{"formula": "amorphous oxide of In and Zn in the atomic ratio 2:1", "case": "In atom (bonded to 5 O; 2.74 Å from the defect) at an O vacancy holding two H (charge +2; as one H on metal and a hydroxyl; the missing O was bonded to 2 In and 2 Zn; nearest metals In at 2.0 Å, Zn at 2.1 Å, In at 2.7 Å, Zn at 3.3 Å and Zn at 3.4 Å)", "xc": "LAK on r²SCAN geometries", "remark": "such values missed their lab check, which had only other elements; a learned potential made the glass", "quadrupole coupling C_Q of ¹¹⁵In [MHz]": 314}
{"formula": "amorphous In-Ga-Zn oxide (In:Ga:Zn = 3:2:1)", "case": "Ga atom (bonded to 5 O at 1.86 to 2.09 Å), defect-free, quenched sample 1", "xc": "r²SCAN with semicore states", "remark": "such values missed their lab check; a learned potential made the glass", "quadrupole coupling C_Q of ⁷¹Ga [MHz]": -11.7}
{"formula": "amorphous In-Ga-Zn-O (In:Ga:Zn = 1:3:2)", "case": "Ga atom (with a share of the trapped electrons; neighbours O at 1.83, 1.88 and 1.89 Å; nearest metal In at 2.57 Å; 2.67 Å from the defect) at an O vacancy holding one H (charge -1; as H on metal; the missing O was bonded to 2 Ga and 1 Zn; nearest metals Zn at 1.9 Å, Ga at 2.0 Å, Ga at 2.7 Å, Ga at 3.2 Å and In at 3.4 Å)", "xc": "r2SCAN meta-GGA", "remark": "not checked against measurements; a learned potential made the glass; metals trap two of the electrons, and in HSE06 such forms are almost never as stable as charge +1; without the cell's charged background, about 0.2 eV higher per unit of positive charge; with the core hole its sign may differ", "initial-state Ga 1s binding-energy shift (relative to its element's mean in the defect-free film) [eV]": -0.12, "initial-state Ga 1s binding-energy shift (relative to the same atom without the defect) [eV]": 0.09}
{"formula": "zircon-type HfO4Si", "case": "Mo_Si defect", "xc": "DD-RSH-CAM", "remark": "less sure for a partly filled d or f shell", "transition level above valence band (+2/+1) [eV]": 3.61, "transition level below conduction band (+2/+1) [eV]": 5.26, "transition level above valence band (+1/0) [eV]": 4.41, "transition level below conduction band (+1/0) [eV]": 4.45, "transition level above valence band (0/-1) [eV]": 6.03, "transition level below conduction band (0/-1) [eV]": 2.83}
{"formula": "gaseous In(NCO)⁻", "case": "doublet, anion of: (isocyanato)indium", "xc": "ωB97X-D3(BJ)", "zero-point energy [eV]": 0.324}
{"formula": "amorphous In-Ga-Zn oxide (In:Ga:Zn = 3:1:2)", "case": "In atom (neighbours O at 2.13, 2.16, 2.22, 2.26 and 2.36 Å; nearest metal Zn at 3.09 Å; 2.0 Å from the defect) with the most spin in its sphere at an O vacancy (charge +1; the missing O was bonded to 1 In and 2 Zn; nearest metals In at 2.0 Å, Zn at 2.1 Å, Zn at 2.2 Å, In at 3.3 Å and Ga at 3.5 Å)", "xc": "LAK on r²SCAN geometries", "remark": "a learned potential made the glass; this form is never the stable one in HSE06", "net s spin on the atom (in its PAW sphere) [electrons]": 0.096, "net p spin on the atom (in its PAW sphere) [electrons]": 0.068, "net d spin on the atom (in its PAW sphere) [electrons]": 0.004}
{"formula": "NH2/Pt(111)", "xc": "rev-vdW-DF2", "shortest bond from adsorbate N to surface Pt [Å]": 2.07, "N-H bond length within the adsorbate [Å]": 1.02}
{"formula": "5-layer stack of GaS in AbbA CaaC AbbA CaaC AbbA stacking", "case": "stacking listed bottom to top, anions in uppercase", "xc": "r²SCAN+rVV10", "remark": "not checked against measurements", "conduction band minimum relative to the vacuum above (at M) [eV]": -3.883, "share of the conduction band minimum on layer 1 from the bottom [%]": 3, "share of the conduction band minimum on layer 2 from the bottom [%]": 22, "share of the conduction band minimum on layer 3 from the bottom [%]": 52, "share of the conduction band minimum on layer 4 from the bottom [%]": 22, "share of the conduction band minimum on layer 5 from the bottom [%]": 3}
{"formula": "low quartz (O2Si)", "case": "Cu_Si defect, charge +1, spin 2, about C2 symmetry, nucleus: O with 1 Si at 1.69 Å and 1 Cu at 1.98 Å, 1.98 Å from the atom with the most spin, mean of 2 alike", "xc": "r²SCAN on HSE06 geometries", "remark": "a lower, rearranged state exists; in a test radical the isotropic part was over 25% off the all-electron value", "isotropic ¹⁷O hyperfine coupling a [MHz]": -27.9, "axial ¹⁷O hyperfine coupling b (A∥ = a + 2b) [MHz]": -27.3}
{"formula": "isolated neutral Se–Y atom pair", "case": "lowest electronic state found, unrestricted calculation", "xc": "scalar-relativistic LDA", "remark": "unlike r2SCAN's", "net number of unpaired spins (1.4 Å apart)": 1, "net number of unpaired spins (1.5 Å apart)": 1}
{"formula": "Mg-doped layered hexagonal ZnO (16.7% of cation sites, layers held flat)", "case": "on a wurtzite-phase (0001) template at -3% epitaxial strain, single quasirandom Zn40Mg8O48 supercell", "xc": "DFT-LDA", "remark": "not checked against measurements", "energy relative to the wurtzite film [meV per formula unit]": 376.0}
{"formula": "solution-phase oxidation by HO2⁻ of the Si–Si linkage in SiH(SiH3)2–SiH3 (a cluster mimicking silicon, with water as solvent)", "case": "3 extra explicit H2O, [etchant] = 1 M, multistep oxidation pathway", "xc": "ωB97M-V/C-PCM//B3LYP-D4", "remark": "this method missed its lab check", "Gibbs energy barrier at 25 °C (largest rise from the reactants or any minimum reached first) [kJ/mol]": 34.1, "log10 of the Eyring rate per bond in s⁻¹ (25 °C, 1 mol/L of etchant)": 6.8}
{"formula": "AlMo3", "sg": "Pm-3n", "case": "(111) slab, outer planes as cut: Mo3/Al/Mo3/Al at depths of 0.0/0.7/1.4/2.1 Å", "xc": "optB88-vdW//rev-vdW-DF2", "remark": "not checked against measurements", "work function [eV]": 4.29}
{"formula": "an isolated pair of neutral Cd and Hg atoms", "case": "lowest electronic state found, relative to the separate atoms", "xc": "scalar-relativistic Hartree-Fock", "remark": "not checked against measurements", "interaction energy (0.4 Å apart) [eV]": 8453.8, "interaction energy (0.45 Å apart) [eV]": 5900.9, "interaction energy (0.5 Å apart) [eV]": 4257.0, "interaction energy (0.6 Å apart) [eV]": 2379.3, "interaction energy (0.7 Å apart) [eV]": 1377.7, "interaction energy (0.8 Å apart) [eV]": 819.5}
{"formula": "WO(C2H5)F3/W(110)", "xc": "RPBE//rev-vdW-DF2", "remark": "the same calculation in rev-vdW-DF2 missed its lab check", "formation energy (against W(s), CH4(g), HF(g), H2O(g) and H2(g)) [eV]": -1.03}
{"formula": "beta-Si3N4", "sg": "P63/m", "case": "interstitial C, charge -1, spin 1/2, about Cs symmetry, nucleus: N with 3 Si at 1.73 to 1.74 Å, 3.47 Å from the atom with the most spin, mean of 2 alike", "xc": "HSE06 hybrid DFT", "principal ¹⁴N hyperfine value (smallest in size) [MHz]": 2.19, "principal ¹⁴N hyperfine value (middle in size) [MHz]": 2.36, "principal ¹⁴N hyperfine value (largest in size) [MHz]": 3.20, "core-polarization part of the isotropic ¹⁴N hyperfine coupling [MHz]": -0.22}